Computed values

Formula & Case & Theory & Remark & Reactant adsorption energy (negative if bound) [eV] & ΔE$_{rxn}$ (separated reactants → separated products) [eV] & ΔE$_{rxn}$ from separated reactants to products still adsorbed on the surface [eV] & ΔE$_{des}$ (gaseous product) [eV] \\
\hline
α-cristobalite SiO$_{2}$(101) surface with 4.9 single silanol groups/nm² & reaction O-WF5* + HCOOH → O-WF4(O2CH)* + HF (co-reactant's ligand exchange; following O-H* + WF6 → O-WF5* + HF; the grafted W is bonded to one O of the surface), in-plane supercell area of 1.63 nm² & HSE06-D3(BJ)//r²SCAN+rVV10 with a ωB97M-V cluster correction & not checked against measurements & -0.82 & 0.38 & -0.14 & 0.52 \\